According to MS0, Co2AlSi2 (#164) has a formation energy of -0.4 eV per atom.